alpha-aluminum oxide, Ag_Al center, charge +1, spin 1/2, about C1 symmetry, nucleus: O with 3 Al at 1.85 to 1.99 Å and 1 Ag at 2.12 Å, 2.12 Å from the atom with the most spin by DD-PBE0 on HSE06 geometries (remark: the sign means little, as η is near 1) → quadrupole coupling eQVzz/h of ¹⁷O -3.30 MHz
monoclinic zirconium dioxide (P21/c), N_O-F_O, charge +1, spin 1/2, on the O site with 3 Zr at a mean 2.09 Å and the O site with 3 Zr at a mean 2.09 Å, about C1 symmetry, nucleus: O with 3 Zr at 2.06 to 2.15 Å, 2.87 Å from the atom with the most spin by PBEsol on HSE06 geometries (remark: this charge is never the stable one; the sign means little, as η is near 1) → quadrupole coupling eQVzz/h of ¹⁷O -0.23 MHz